Calculated properties

surface reaction between Al(CH$_3$)$_3$* and MoOF$_4$* giving Al(CH$_3$)$_3$F* and MoOF$_3$* on molybdenum (110); rev-vdW-DF2 (remark: the barrier may be too low, as DFT didn't follow the whole path); breaking Mo-F bond distance at the TS 3.23 Å; aluminum-fluorine distance in the activated complex (bond being formed) 2.19 Å; ν$_{imag}$ of the transition state (magnitude, slab frozen) 79 cm^-1; Bader charge on the adsorbate in the transition state (net) -2.33 e; zero-point vibrational energy correction to the forward reaction barrier -0.03 eV